Calculated properties

tetragonal NaNbO3 (P4/mbm) by DFT-PBEsol -> crystal density 4.591 g/cm3, average nearest-neighbour interatomic distance 2.082 Å, a-axis lattice constant 5.477 Å, cell length c 3.953 Å, ⟨dNN⟩ (Nb site, 6-fold coordination) 1.977 Å; vs measured: a = 5.564, c = 3.943 Å (phase II, tetragonal, 873 K); NaNbO3 (orthorhombic, Pbcm): density 4.55 g/cm³